compound; space group; system; theory; remark; result
Be2Na2O3; P2_1/c; (001) face, 12.3 Å thin film; PBEsol; -; calculated electronic band gap 3.1 eV
GeSi2; Cm; -; SCAN; -; "calculated largest energy gap near the Fermi level 0.607 eV; calculated energy separation between the highest filled and lowest empty states 0.607 eV"
InN3Sc2; P-3m1; Ge replacing In, biaxially strained by +3% in the (0001) plane ({111} in cubic notation), substituted fraction 1/4; HSE06; doubtful; "total magnetization of the cell 0.500 μB; maximum local spin moment 0.076 μB"
vacancy-ordered double perovskite Br6Rb2Sn; -; (111) face, 12.3 Å thin film; WC; -; EA 4.8 eV
AlGaO4Zn; Imma; neutral vacant Al site, periodic cell with 28 atoms; r²SCAN; -; "average outward relaxation of the first-neighbor shell around the defect 0.221 Å; maximum displacement of a host atom from its unrelaxed position 0.253 Å"
ordered Mg0.5Zn0.5Al2O4; Cm; neutral vacant O site (site 4 of 8), periodic cell with 28 atoms; PBE; -; "average outward relaxation of the first-neighbor shell around the defect -0.078 Å; maximum displacement of a host atom from its unrelaxed position 0.352 Å"
Pb3Se2Te; Immm; (100) face, 6.7 Å thin film; PW91; doubtful: it includes the strain energy of another functional's geometry; specific surface energy 0.5 J m-2
ordered Mg0.5Cd0.5Se; R3m; (11-20) face, 4.3 Å thin film; PBE+D3(BJ); -; ionisation energy 6.1 eV
AuLi2P; P6_3/mmc; (0001) face, 7.8 Å thin film; r2SCAN+SOC; -; WF 1.6 eV
ordered ZnS0.25Se0.25Te0.5; Cm; -; Stillinger-Weber (force field); -; bulk modulus B 82 GPa
BeSiP2; R3m; -; PBEsol; -; "G_Hill 66.96 GPa; aggregate Young's modulus Y (VRH) 162.4 GPa; second-order elastic constant C11 195.7 GPa; second-order elastic constant C12 55.13 GPa; second-order elastic constant C13 38.83 GPa"
AuLiSn2; P-3m1; -; LDA; -; Θ_D (elastic) 174.3 K